Calculated properties

Ag2FeS2Se2Sn in Pc; TM (remark: not the ground state; doubtful: it includes the strain energy of another functional's geometry); energy of mixing from Ag2FeSnSe4 and Ag2FeSnS4 in the Pmn21 structure -0.545 meV/atom
Ag4Fe2Sn2Se7S in Pm; TM (remark: not the ground state; doubtful: it includes the strain energy of another functional's geometry); energy of mixing from Ag2FeSnSe4 and Ag2FeSnS4 in the Pmn21 structure -0.599 meV/atom